Simulation summary

Q: What does DFT (r2SCAN) give for monoclinic Y3LuC3 in Cc?
A: The D_calc is 6.660 g/cm³, the mean nearest-neighbour distance is 2.385 Å, the lattice constant a is 7.813 Å, the unit cell dimension b is 11.12 Å, the lattice constant c is 6.730 Å and the β (conventional cell) is 125.4 degrees.